Simulation summary

crystal	system	method	remark	vertical photoionisation energy for hole release from charge state +4 [eV]
monoclinic HfO<sub>2</sub>	point defect Br<sub>O</sub>, O sublattice position coordinated by 3 Hf atoms, mean separation 2.08 Å, total spin magnetization 1 μB (charge state +4), 0 μB (charge state +3)	DD-r2SCAN	it has rearranged away from the named sites; one charge is never the lowest (negative U); the host also self-traps holes; such values missed their lab check	1.82